chalcopyrite cadmium germanium arsenide by Meep, on r2SCAN+rVV10 with the gap of HSE06 -> wire-grid extinction ratio at 365 nm 27.5 dB, wire-grid transmittance at 365 nm 66 %
Ba9Pb16Zr6Ti2O25Se2S14 (space group Fmm2), gap: HSE06, wavelength: 365, period: 100, width: 30, height: 150 by Meep, on r2SCAN with the gap of HSE06 -> wire-grid extinction ratio at 365 nm 43.7 dB, wire-grid transmittance at 365 nm 61 %
Y2AlGe2 (space group Immm) by Meep, on r2SCAN -> wire-grid extinction ratio at 365 nm 31.9 dB, wire-grid transmittance at 365 nm 65 %
Cd2SbAs3 (space group C2) by Meep, on r2SCAN+rVV10 with the gap of HSE06 -> wire-grid extinction ratio at 365 nm 44.5 dB, wire-grid transmittance at 365 nm 62 %
TiW2Re (space group Pmma) by Meep, on r2SCAN -> wire-grid extinction ratio at 365 nm 46.0 dB, wire-grid transmittance at 365 nm 61 %
Sc3Zr2N4 (space group R-3m) by Meep, on r2SCAN -> wire-grid extinction ratio at 365 nm 7.4 dB, wire-grid transmittance at 365 nm 66 %
CaAl2Si2 (space group P-3m1) by Meep, on r2SCAN -> wire-grid extinction ratio at 365 nm 44.4 dB, wire-grid transmittance at 365 nm 62 %
delafossite CuRhO2, gap: HSE06, wavelength: 365, period: 100, width: 30, height: 150 by Meep, on r2SCAN with the gap of HSE06 -> wire-grid extinction ratio at 365 nm 15.6 dB, wire-grid transmittance at 365 nm 73 %
ScNb3O6 (space group P6_322), gap: HSE06, wavelength: 365, period: 100, width: 30, height: 150 by Meep, on r2SCAN with the gap of HSE06 -> wire-grid extinction ratio at 365 nm 23.4 dB, wire-grid transmittance at 365 nm 68 %
ErScZr2Ru4 (space group P4/mmm) by Meep, on r2SCAN -> wire-grid extinction ratio at 365 nm 49.4 dB, wire-grid transmittance at 365 nm 60 %
Ag2Pd3O9 (space group Immm), gap: HSE06, wavelength: 365, period: 100, width: 30, height: 150 by Meep, on r2SCAN -> wire-grid extinction ratio at 365 nm 33.4 dB, wire-grid transmittance at 365 nm 66 %
Re4Os2Ir (space group Cmcm) by Meep, on r2SCAN -> wire-grid extinction ratio at 365 nm 46.5 dB, wire-grid transmittance at 365 nm 61 %
SrRhAl4Ge2 (space group P4/mmm) by Meep, on r2SCAN -> wire-grid extinction ratio at 365 nm 33.5 dB, wire-grid transmittance at 365 nm 66 %
Ag2CdSnSe3S (space group Cm) by Meep, on r2SCAN+rVV10 with the gap of HSE06 -> wire-grid extinction ratio at 365 nm 7.5 dB, wire-grid transmittance at 365 nm 82 %
hexagonal molybdenum ditelluride by Meep, on r2SCAN with the gap of HSE06 -> wire-grid extinction ratio at 365 nm 37.2 dB, wire-grid transmittance at 365 nm 62 %
WReB (space group Ima2) by Meep, on r2SCAN -> wire-grid extinction ratio at 365 nm 36.1 dB, wire-grid transmittance at 365 nm 65 %